First-principles data

formula; symmetry; theory; remark; result
monoclinic ZrW2MoSe7S; Pm; r²SCAN+D3(BJ); doubtful; imaginary refractive index (589 nm) 0.694
monoclinic ordered BiSbSe0.5Te2.5; P2/m; r²SCAN+D4; doubtful; imaginary refractive index (589 nm) 3.803
Au5Sn; C2/m; DFT-PBEsol; doubtful: two programs disagree under PBEsol; "imaginary refractive index (589 nm) 4.194; refractive index at a wavelength of 193 nm 1.572"
Y2Cu8Al3Ga; P-4m2; DFT (r2SCAN); doubtful; imaginary refractive index (589 nm) 3.001
rhombohedral Cu5Sn; R32; DFT (r2SCAN); doubtful: two programs disagree under PBEsol; "imaginary refractive index (589 nm) 3.538; refractive index at a wavelength of 193 nm 1.212"
tetragonal Cs2NiBrCl5; I4mm; DFT (r2SCAN); doubtful: two programs disagree under PBEsol; imaginary refractive index (589 nm) 0.540
orthorhombic ordered ZnSe0.125Te0.875; Pmm2; hybrid DFT (HSE06); doubtful; "imaginary refractive index (589 nm) 0.015; imaginary refractive index (193 nm) 2.197"
tetragonal SrPd3Ga; P4/nmm; v2-sregTM; doubtful; imaginary refractive index (589 nm) 3.113